Computed values

## Cl3F [Cmc21, no. 36], at 2 GPa
HSE06+D3 results
lattice constant a: 6.396 Å
lattice constant b: 7.931 Å
lattice constant c: 7.110 Å
density: 2.309 g/cm³
mean distance to the nearest neighbour: 1.816 Å
shortest distance from Cl to its first shell of neighbours: 1.666 Å

## Ti4InN2S [P-6m2]
r2SCAN meta-GGA results
lattice constant a: 3.133 Å
lattice constant c: 12.47 Å
density: 5.737 g/cm³
mean distance to the nearest neighbour: 2.258 Å